DFT-r2SCAN gives HfFe2Al10 (Cmcm) an Im ε_inter at ħω = 0.5 eV of 57, an Im ε_inter at ħω = 0.75 eV of 59, an Im ε_inter at ħω = 1 eV of 41, an Im ε_inter at ħω = 1.25 eV of 34, an Im ε_inter at ħω = 1.5 eV of 35 and an Im ε_inter at ħω = 2 eV of 29.

DFT-r2SCAN predicts that Hf6ZrIn (Amm2) has an Im ε_inter at ħω = 3 eV of 12 and an Im ε_inter at ħω = 5 eV of 8.0.

DFT-r2SCAN predicts that ZrCoNi2 (P4/mmm) has an Im ε_inter at ħω = 3 eV of 25 and an Im ε_inter at ħω = 5 eV of 7.7.

DFT-r2SCAN gives Sc2NiZn3 (R-3m) an Im ε_inter at ħω = 3 eV of 9.2 and an Im ε_inter at ħω = 5 eV of 9.8.

DFT-r2SCAN predicts that TaV2Al4 (I4/mmm) has an Im ε_inter at ħω = 3 eV of 16 and an Im ε_inter at ħω = 5 eV of 15.

r2SCAN+rVV10 gives CaLaN (P4/nmm) an Im ε_inter at ħω = 3 eV of 4.7 and an Im ε_inter at ħω = 5 eV of 4.2.

DFT-r2SCAN gives Y2Pt9Ge (P4/mmm) an Im ε_inter at ħω = 3 eV of 19 and an Im ε_inter at ħω = 5 eV of 9.3.

DFT-r2SCAN predicts that Sr3Tl2Pb (Cmmm) has an Im ε_inter at ħω = 3 eV of 5.9 and an Im ε_inter at ħω = 5 eV of 5.1.

DFT-r2SCAN predicts that TiTaZn (Cmme) has an Im ε_inter at ħω = 0.5 eV of 92, an Im ε_inter at ħω = 0.75 eV of 56, an Im ε_inter at ħω = 1 eV of 48, an Im ε_inter at ħω = 1.25 eV of 30, an Im ε_inter at ħω = 1.5 eV of 21 and an Im ε_inter at ħω = 2 eV of 18.

DFT-r2SCAN predicts that YTiCo2 (P4/mmm) has an Im ε_inter at ħω = 0.5 eV of 28, an Im ε_inter at ħω = 0.75 eV of 24, an Im ε_inter at ħω = 1 eV of 25, an Im ε_inter at ħω = 1.25 eV of 25, an Im ε_inter at ħω = 1.5 eV of 25 and an Im ε_inter at ħω = 2 eV of 23.

DFT-r2SCAN gives MnAgZn4 (P4/mmm) an Im ε_inter at ħω = 0.5 eV of 70, an Im ε_inter at ħω = 0.75 eV of 53, an Im ε_inter at ħω = 1 eV of 34, an Im ε_inter at ħω = 1.25 eV of 25, an Im ε_inter at ħω = 1.5 eV of 23 and an Im ε_inter at ħω = 2 eV of 20.

DFT-r2SCAN predicts that AuTi5N4 (R-3m) has an Im ε_inter at ħω = 0.5 eV of 108, an Im ε_inter at ħω = 0.75 eV of 75, an Im ε_inter at ħω = 1 eV of 42, an Im ε_inter at ħω = 1.25 eV of 36, an Im ε_inter at ħω = 1.5 eV of 27 and an Im ε_inter at ħω = 2 eV of 10.